O1 Se2 Y2 in Ibam / r2SCAN meta-GGA / gap slope with pressure: -35.8 meV/GPa / computed gap slope with log volume: 3.03 eV / computed least direct gap slope with log volume: 2.83 eV / hydrostatic bulk modulus: 84.7 GPa
Al2 As1 Se4 in P4/nnc / r2SCAN+rVV10 / gap slope with pressure: 5.2 meV/GPa / computed gap slope with log volume: -0.15 eV / computed least direct gap slope with log volume: -1.91 eV / hydrostatic bulk modulus: 28.7 GPa
Mg2 N4 Nb1 Sc1 in P2/m / r2SCAN meta-GGA / gap slope with pressure: -5.9 meV/GPa / computed gap slope with log volume: 1.16 eV / computed least direct gap slope with log volume: 1.16 eV / hydrostatic bulk modulus: 197 GPa
hexagonal strontium nickelate in P6_3/mmc / r2SCAN+U / gap slope with pressure: 1.5 meV/GPa / computed gap slope with log volume: -0.16 eV / computed least direct gap slope with log volume: 0.17 eV / hydrostatic bulk modulus: 105 GPa
Ba(XeF2)5(AsF6)2 in Fmmm / r2SCAN meta-GGA / gap slope with pressure: -113 meV/GPa / computed gap slope with log volume: 2.01 eV / computed least direct gap slope with log volume: 2.83 eV / hydrostatic bulk modulus: 17.8 GPa
C9H11BO4 in P-1 / r2SCAN+rVV10 / gap slope with pressure: -103 meV/GPa / computed gap slope with log volume: 1.42 eV / computed least direct gap slope with log volume: 1.24 eV / hydrostatic bulk modulus: 13.8 GPa
Ag1 Ba2 In1 Te5 in Cmc2_1 / r2SCAN+rVV10 / gap slope with pressure: 21.8 meV/GPa / computed gap slope with log volume: -0.66 eV / computed least direct gap slope with log volume: -0.71 eV / hydrostatic bulk modulus: 30.4 GPa
Mn6OF11 in C2 / r2SCAN+U / gap slope with pressure: -3.6 meV/GPa / computed gap slope with log volume: 0.37 eV / log moment slope with log volume: 0.07 / hydrostatic bulk modulus: 102 GPa